SevenNet-l3i5+D3(BJ) (machine-learned potential) predicts that BaSrTiSnO$_{6}$ (P4mm) has a formation energy of -2.76 eV per atom.
LDA predicts that MoO$_{2}$Br$_{2}$ (Cc) ([001]–[010] shear strain: +4.5%) has a mean electron effective mass of 0.60 electron masses.